DFT results

Mg3Au [P63/mmc], r2SCAN structure by r2SCAN + spin-orbit coupling + Boltzmann transport with a constant mean free path (remark: not checked against measurements) -> transverse orbital magnetoresistance Δρ/ρ at Bλ = 100 T nm (averaged over three axes) 1.5 %, transverse orbital magnetoresistance Δρ/ρ at Bλ = 1000 T nm (averaged over three axes) 40 %, longitudinal orbital magnetoresistance Δρ/ρ at Bℓ = 100 T nm, averaged over three axes 0.36 %, longitudinal orbital magnetoresistance Δρ/ρ at Bℓ = 1000 T nm, averaged over three axes 7.7 %
MgAg2In [Fm-3m], r2SCAN structure by PBEsol + Boltzmann transport with a constant mean free path (remark: not checked against measurements; the lattice has imaginary phonons at 295 K in one or more functionals) -> transverse orbital magnetoresistance Δρ/ρ at Bλ = 100 T nm (averaged over three axes) 1.3 %, transverse orbital magnetoresistance Δρ/ρ at Bλ = 1000 T nm (averaged over three axes) 27 %, longitudinal orbital magnetoresistance Δρ/ρ at Bℓ = 100 T nm, averaged over three axes 0.69 %, longitudinal orbital magnetoresistance Δρ/ρ at Bℓ = 1000 T nm, averaged over three axes 18 %
Y2CuGe6 [Amm2], r2SCAN structure, axes b < a < c by r2SCAN + spin-orbit coupling + Boltzmann transport with a constant mean free path (remark: not checked against measurements) -> transverse orbital magnetoresistance Δρ/ρ at Bλ = 100 T nm (averaged over three axes) 3.1 %, transverse orbital magnetoresistance Δρ/ρ at Bλ = 1000 T nm (averaged over three axes) 82 %, longitudinal orbital magnetoresistance Δρ/ρ at Bℓ = 100 T nm, averaged over three axes 1.1 %, longitudinal orbital magnetoresistance Δρ/ρ at Bℓ = 1000 T nm, averaged over three axes 16 %
Y3Au2 [P4/mbm], r2SCAN structure by PBEsol + Boltzmann transport with a constant mean free path (remark: not checked against measurements) -> transverse orbital magnetoresistance Δρ/ρ at Bλ = 100 T nm (averaged over three axes) 2.3 %, transverse orbital magnetoresistance Δρ/ρ at Bλ = 1000 T nm (averaged over three axes) 57 %, longitudinal orbital magnetoresistance Δρ/ρ at Bℓ = 100 T nm, averaged over three axes 1.1 %, longitudinal orbital magnetoresistance Δρ/ρ at Bℓ = 1000 T nm, averaged over three axes 22 %
C15 LaRh2 [Fd-3m], r2SCAN structure by r2SCAN + Boltzmann transport with a constant mean free path (remark: not checked against measurements) -> transverse orbital magnetoresistance Δρ/ρ at Bλ = 100 T nm (averaged over three axes) 1.8 %, transverse orbital magnetoresistance Δρ/ρ at Bλ = 1000 T nm (averaged over three axes) 52 %, longitudinal orbital magnetoresistance Δρ/ρ at Bℓ = 100 T nm, averaged over three axes 0.57 %, longitudinal orbital magnetoresistance Δρ/ρ at Bℓ = 1000 T nm, averaged over three axes 9.4 %
Lu2Cu2In [P4/mbm], r2SCAN structure by r2SCAN + spin-orbit coupling + Boltzmann transport with a constant mean free path (remark: not checked against measurements) -> transverse orbital magnetoresistance Δρ/ρ at Bλ = 100 T nm (averaged over three axes) 3.9 %, transverse orbital magnetoresistance Δρ/ρ at Bλ = 1000 T nm (averaged over three axes) 58 %, longitudinal orbital magnetoresistance Δρ/ρ at Bℓ = 100 T nm, averaged over three axes 0.96 %, longitudinal orbital magnetoresistance Δρ/ρ at Bℓ = 1000 T nm, averaged over three axes 15 %
Pt2Si [I4/mmm], r2SCAN structure by LAK + Boltzmann transport with a constant mean free path (remark: not checked against measurements) -> transverse orbital magnetoresistance Δρ/ρ at Bλ = 100 T nm (averaged over three axes) 0.79 %, transverse orbital magnetoresistance Δρ/ρ at Bλ = 1000 T nm (averaged over three axes) 22 %, longitudinal orbital magnetoresistance Δρ/ρ at Bℓ = 100 T nm, averaged over three axes 0.28 %, longitudinal orbital magnetoresistance Δρ/ρ at Bℓ = 1000 T nm, averaged over three axes 10 %
NaAuIn2 [Cmcm], r2SCAN structure, axes a < c < b by LAK + Boltzmann transport with a constant mean free path (remark: not checked against measurements) -> transverse orbital magnetoresistance Δρ/ρ at Bλ = 100 T nm (averaged over three axes) 2.6 %, transverse orbital magnetoresistance Δρ/ρ at Bλ = 1000 T nm (averaged over three axes) 54 %, longitudinal orbital magnetoresistance Δρ/ρ at Bℓ = 100 T nm, averaged over three axes 1.2 %, longitudinal orbital magnetoresistance Δρ/ρ at Bℓ = 1000 T nm, averaged over three axes 26 %
dibarium nitride [R-3m], r2SCAN structure by r2SCAN + Boltzmann transport with a constant mean free path (remark: not checked against measurements; without dispersion, so weakly bound layers or chains may lie too far apart) -> transverse orbital magnetoresistance Δρ/ρ at Bλ = 100 T nm (averaged over three axes) 0.65 %, transverse orbital magnetoresistance Δρ/ρ at Bλ = 1000 T nm (averaged over three axes) 32 %, longitudinal orbital magnetoresistance Δρ/ρ at Bℓ = 100 T nm, averaged over three axes 0.47 %, longitudinal orbital magnetoresistance Δρ/ρ at Bℓ = 1000 T nm, averaged over three axes 20 %
Hf2Pd2In [P4/mbm], r2SCAN structure by HSE06 + Boltzmann transport with a constant mean free path (remark: not checked against measurements) -> transverse orbital magnetoresistance Δρ/ρ at Bλ = 100 T nm (averaged over three axes) 1.6 %, transverse orbital magnetoresistance Δρ/ρ at Bλ = 1000 T nm (averaged over three axes) 40 %, longitudinal orbital magnetoresistance Δρ/ρ at Bℓ = 100 T nm, averaged over three axes 1.5 %, longitudinal orbital magnetoresistance Δρ/ρ at Bℓ = 1000 T nm, averaged over three axes 27 %
La2RhIn8 [P4/mmm], r2SCAN structure by HSE06 + Boltzmann transport with a constant mean free path (remark: not checked against measurements) -> transverse orbital magnetoresistance Δρ/ρ at Bλ = 100 T nm (averaged over three axes) 3.2 %, transverse orbital magnetoresistance Δρ/ρ at Bλ = 1000 T nm (averaged over three axes) 65 %, longitudinal orbital magnetoresistance Δρ/ρ at Bℓ = 100 T nm, averaged over three axes 1.5 %, longitudinal orbital magnetoresistance Δρ/ρ at Bℓ = 1000 T nm, averaged over three axes 22 %
Lu5Au2Te2 [Cmce], r2SCAN structure, axes b < c < a by PBEsol + Boltzmann transport with a constant mean free path (remark: not checked against measurements; without dispersion, so weakly bound layers or chains may lie too far apart) -> transverse orbital magnetoresistance Δρ/ρ at Bλ = 100 T nm (averaged over three axes) 3.9 %, transverse orbital magnetoresistance Δρ/ρ at Bλ = 1000 T nm (averaged over three axes) 91 %, longitudinal orbital magnetoresistance Δρ/ρ at Bℓ = 100 T nm, averaged over three axes 2.1 %, longitudinal orbital magnetoresistance Δρ/ρ at Bℓ = 1000 T nm, averaged over three axes 33 %